Calculated properties

| Crystal | Space group | System | Functional | Remark | Result | experiment |
|---|---|---|---|---|---|---|
| Ti<sub>3</sub>C<sub>2</sub>Ge | No. 194 | (0001)-plane biaxial strain: +0.8% | SevenNet-l3i5 (machine-learned potential) | - | volume 12.6 Å^3/atom | - |
| Zn<sub>4</sub>SSe<sub>3</sub> | No. 8 | - | HSE06 | - | calculated minimum vertical band gap 2.541 eV | - |
| LiO | C2/m | - | HSE06+BSE | - | E<sub>b</sub> (lowest direct exciton) 2.819 eV; first bright exciton energy E<sub>X</sub> 4.244 eV | - |
| vanadium aluminum carbide | No. 166 | - | PBEsol | without LO-TO splitting | highest Γ-point phonon frequency 737 1/cm | - |
| chlorine trifluoride | No. 36 | - | rMS-RPBEl | - | calculated minimum vertical band gap 3.153 eV | - |
| Ta<sub>2</sub>Nb<sub>2</sub>CN | No. 156 | +2% (0001) biaxial strain, out-of-plane dimension fixed | PBEsol | - | minimum optical phonon frequency ω<sub>min</sub> at the Γ point (imaginary modes negative) 68.67 1/cm | - |
| TiV<sub>2</sub>Au | No. 216 | - | r2SCAN | - | electron-phonon interaction constant lambda 0.559; mean free path of electrons at 300 K 1.935 nm | - |
| In3AlPSb3 | Amm2 | on the lattice of In3AlAsSb3 | r2SCAN | without LO-TO splitting | highest Γ-point phonon frequency 315 1/cm | - |
| Y<sub>3</sub>Sb<sub>2</sub>Se | No. 164 | - | TM | - | formation enthalpy -1.45 eV atom⁻¹ | - |
| CoNi2Ag | R-3m | - | PET-OMat-S (machine-learned potential) | - | B<sub>0</sub> 159 GPa | - |
| Li<sub>2</sub>HgSiSe<sub>4</sub> | No. 121 | - | r2SCAN | doubtful | phonon thermal conductivity along the c-axis at 300 K 1.753 W m⁻¹ K⁻¹ | - |
| CsAgI<sub>2</sub> | No. 129 | lattice parameters set to CsAgBr<sub>2</sub> values | LDA | - | calculated minimum vertical band gap 1.937 eV | - |
| Na<sub>2</sub>Fe<sub>2</sub>OSe<sub>2</sub> | No. 139 | - | WC | - | volume 17.3 Å^3/atom | - |
| PdAlF<sub>6</sub> | No. 12 | - | HSE06 | - | calculated band gap 0.00 eV | - |
| D019 Fe<sub>3</sub>Ga | - | uniaxial strain ∥ [0001]: +1.6% | r2SCAN | - | minimum optical phonon frequency ω<sub>min</sub> at the Γ point (imaginary modes negative) 43.11 1/cm | - |
| Ti<sub>5</sub>Ni<sub>3</sub> | No. 123 | - | PBEsol | without LO-TO splitting | highest Γ-point phonon frequency 303 1/cm | - |
| rock-salt lead(II) selenide | No. 225 | shear strain of +6.75% between the [110] and [001] directions | GFN1-xTB (tight binding) | without LO-TO splitting | highest Γ-point phonon frequency 29 1/cm | unstrained PbSe (Fm-3m): zone-centre TO phonon = 5.4 meV (far-infrared reflection) |
| CdHf<sub>3</sub>N<sub>4</sub> | No. 221 | - | r2SCAN | without LO-TO splitting | highest Γ-point phonon frequency 579 1/cm | - |
| GeSiC | No. 44 | uniaxial strain ∥ [100]: +3% | WC | - | volume 14.4 Å^3/atom | - |
| Co<sub>2</sub>HfV | No. 123 | - | PET-OMat-S (machine-learned potential) | - | volume 14.1 Å^3/atom | - |
| IrRhHgGa | No. 216 | - | PBEsol | - | elastic stiffness constant C<sub>44</sub> 27.99 GPa; Voigt-Reuss-Hill Poisson ratio ν<sub>VRH</sub> 0.429; isotropic aggregate V<sub>P</sub> 4.021 km/s; aggregate shear-wave velocity V<sub>S</sub> 1.414 km/s; Debye temperature from elastic constants 193.3 K | - |
| Ti6Ga2C | P4/mmm | -1% uniaxial strain along [001] | r2SCAN | - | minimum optical phonon frequency ω<sub>min</sub> at the Γ point (imaginary modes negative) 142.1 1/cm | - |
| RbLiSnCl<sub>6</sub> | No. 149 | external pressure of 1 GPa | r2SCAN+D3(BJ) | - | volume 27.7 Å^3/atom | - |
| full-Heusler Co<sub>2</sub>FeSn | - | - | r2SCAN+rVV10 | - | volume 13.1 Å^3/atom | - |
| NbMnRuIr | No. 216 | - | HSE06 | - | DOS within ~0.2 eV of E<sub>F</sub> 0.119 states/eV per atom; spin polarization near the Fermi level -12.43 %; shear modulus (VRH average) 119.7 GPa; Hill-averaged Young's modulus 308.2 GPa; elastic stiffness constant C<sub>11</sub> 373.3 GPa; elastic stiffness constant C<sub>12</sub> 176.4 GPa | - |
| LiTiPdTl | No. 216 | - | r2SCAN | - | volume 16.2 Å^3/atom | - |
| Mg6SeS5 | P-62m | - | r2SCAN | - | ρ 2.934 g/cc; average distance from each atom to its closest neighbor 2.592 Å; lattice parameter a 6.375 Å; c 6.193 Å; Se–neighbour distance averaged over the 6 closest atoms 2.682 Å; S–neighbour distance averaged over the 6 closest atoms 2.619 Å | - |
| CaTiIr | No. 129 | - | HSE03+SOC | - | calculated band gap 0.00 eV | - |
| Zr2HfNbSe8 | C2/m | -1% biaxial strain in the (100) plane | HSE06 | - | DOS within ~0.4 eV of E<sub>F</sub> 0.289 states/eV per atom | - |
| Ir<sub>4</sub>Pt<sub>2</sub>NiRhAl<sub>4</sub> | No. 107 | - | PBEsol | - | B<sub>0</sub> 246 GPa | - |
| wurtzite cadmium(II) oxide | - | - | HISS | - | minimum optical phonon frequency ω<sub>min</sub> at the Γ point (imaginary modes negative) 66.02 1/cm | - |
| hafnium titanate | No. 13 | - | PBEsol | - | volume 12.6 Å^3/atom | - |